Calculated properties

α-cristobalite SiO2(101) surface with 4.9 single silanol groups per nm², band of the O-H stretch of hydrogen-bonded OH bonded to Si (the lower in wavenumber of 2 such; one mode per cell) at the reacting site after the step O-H* + SiMe3(NEt2) → O-SiMe2(NEt2)* + CH4, cell area 1.6 nm² by PBEsol (remark: not checked against measurements; the product may have lower forms; rough, from few k-points) => total in-plane IR intensity per cell (both components added) 1300 km/mol